## La4CuMn3O12 (space group P-1, triclinic)
PBE+U results
maximum local moment m_max: 3.51 μB
magnetisation μ0M: 0.47 T
modulus of the electron spin polarization P(EF): 100 %
E(lowest non-FM order) − E(FM): 34 meV per magnetic atom

## Fe2CrF7 (space group C2/m, monoclinic)
r2SCAN+U results
remark: the magnetic order is undecided
maximum local moment m_max: 3.45 μB
magnetisation μ0M: 0.47 T
E(lowest non-FM order) − E(FM): -1.2 meV per magnetic atom

## MnTi2O4 (space group Fd-3m)
DFT (r2SCAN) results
maximum local moment m_max: 3.86 μB
magnetisation μ0M: 0.45 T
modulus of the electron spin polarization P(EF): 93 %
E(lowest non-FM order) − E(FM): 13 meV per magnetic atom

## EuIr3P (space group P4/nmm)
DFT (r2SCAN) results
maximum local moment m_max: 6.52 μB
magnetisation μ0M: 0.00 T
modulus of the electron spin polarization P(EF): 0.0 %
E(lowest non-FM order) − E(FM): -13 meV per magnetic atom